First-principles data

| formula | space group | case | method | remark | result |
|---|---|---|---|---|---|
| In₂AsN | P-4m2 | Si atom occupying a N lattice site (Si_N), 25% Si-doped | r2SCAN | - | mean density of states in a window of roughly ±0.4 eV centred on E_F 0.219 states/eV per atom |
| FeCo4Ni | P3m1 | under +1% of biaxial strain in the (0001) plane | LDA | - | mean density of states in a window of roughly ±0.4 eV centred on E_F 1.233 states/eV per atom; spin polarization near the Fermi level -23.67 %; maximum site-projected spin moment 2.085 Bohr magnetons |
| TiTaMo2Si8 | C222 | - | vdW-DF-cx | - | mean density of states in a window of roughly ±0.4 eV centred on E_F 0.372 states/eV per atom |
| MgHfB₄ | Pmmm | - | rSCAN | - | mean density of states in a window of roughly ±0.4 eV centred on E_F 0.200 states/eV per atom |
| ReFeAs | P-62m | Ni atom occupying a Fe lattice site (Ni_Fe), 16.7% Ni-doped | AM05 | - | mean density of states in a window of roughly ±0.4 eV centred on E_F 0.799 states/eV per atom; spin polarization near the Fermi level 1.63 %; total spin magnetic moment of the cell 1.276 Bohr magnetons; maximum site-projected spin moment 0.720 Bohr magnetons |
| LuPdIn | P31m | neutral Pd vacancy defect (Vac_Pd) (next to 6 In and 3 Lu), periodic cell with 27 atoms | r2SCAN | - | mean density of states in a window of roughly ±0.4 eV centred on E_F 0.532 states/eV per atom |
| PtCoO₂ | R-3m | neutral Co-on-Pt antisite (Co_Pt), periodic cell with 28 atoms | PBE | - | mean density of states in a window of roughly ±0.4 eV centred on E_F 0.303 states/eV per atom; spin polarization near the Fermi level -18.71 %; total spin magnetic moment of the cell 0.948 Bohr magnetons; maximum site-projected spin moment 0.919 Bohr magnetons |
| Ga₂NP | P3m1 | Te atom occupying a P lattice site (Te_P), 1/9 substitution | r2SCAN+SOC | doubtful | mean density of states in a window of roughly ±0.4 eV centred on E_F 0.067 states/eV per atom |
| SmAgCu₄ | F-43m | Pb atom occupying an Ag lattice site (Pb_Ag), 1/4 substitution | PBEsol | not the ground state; doubtful | mean density of states in a window of roughly ±0.4 eV centred on E_F 1.420 states/eV per atom; spin polarization near the Fermi level 68.88 % |
| Ti₈CN₇ | Cmmm | P atom occupying a N lattice site (P_N) (site 1 of 3), 14.3% P-doped | WC | - | mean density of states in a window of roughly ±0.4 eV centred on E_F 0.418 states/eV per atom |
| Ti₃W₃C₅ | Cm | - | r2SCAN | - | mean density of states in a window of roughly ±0.4 eV centred on E_F 0.341 states/eV per atom |
| LiGaTe₂ | R3m | neutral Te vacancy defect (Vac_Te) (next to 3 Ga and 1 Li), periodic cell with 28 atoms | PBEsol | - | mean density of states in a window of roughly ±0.4 eV centred on E_F 0.248 states/eV per atom |
| PtSeTe | P3m1 | neutral Se-on-Te antisite (Se_Te), periodic cell with 27 atoms | PBE+D3(BJ) | - | mean density of states in a window of roughly ±0.4 eV centred on E_F 0.327 states/eV per atom |
| MgLa₂Ni₂ | P4/mbm | neutral Ni vacancy defect (Vac_Ni), periodic cell with 30 atoms | r2SCAN+rVV10 | - | mean density of states in a window of roughly ±0.4 eV centred on E_F 0.718 states/eV per atom |
| InAlSTe₂ | - | I atom occupying a Te lattice site (I_Te) (6-fold site) in a sheet, 25% I-doped | PBEsol | - | mean density of states in a window of roughly ±0.4 eV centred on E_F 0.280 states/eV per atom |
| BaSrRh4Ge4 | C2/m | neutral Ge vacancy (site 2 of 2), 30-atom cell | PBEsol | - | mean density of states in a window of roughly ±0.4 eV centred on E_F 0.378 states/eV per atom |
| CdI2-type NiTe₂ | - | - | LAK | - | mean density of states in a window of roughly ±0.4 eV centred on E_F 0.484 states/eV per atom |
| HfN | P-6m2 | - | MS2 | - | mean density of states in a window of roughly ±0.4 eV centred on E_F 0.618 states/eV per atom |
| ZrTiSi₂ | P2₁/m | - | LDA | - | mean density of states in a window of roughly ±0.4 eV centred on E_F 0.364 states/eV per atom |
| La₆In₈ICl | I4/m | - | PBE | - | mean density of states in a window of roughly ±0.4 eV centred on E_F 0.481 states/eV per atom |
| VHf₂NbC₄ | Pmmm | - | LDA | - | mean density of states in a window of roughly ±0.4 eV centred on E_F 0.390 states/eV per atom |
| ZrTiN₂ | C2/m | - | PBE | - | mean density of states in a window of roughly ±0.4 eV centred on E_F 0.410 states/eV per atom |
| Zr3Ti2N5 | R-3m | neutral N vacancy (site 1 of 3), 40-atom cell | WC | - | mean density of states in a window of roughly ±0.4 eV centred on E_F 0.382 states/eV per atom |
| NbWS₂Se₂ | - | As atom occupying a Se lattice site (As_Se) (next to 2 Nb and 1 W) in a sheet, 8.33% As-doped, at an in-plane biaxial strain of +1.6% | PBEsol | - | mean density of states in a window of roughly ±0.4 eV centred on E_F 0.459 states/eV per atom |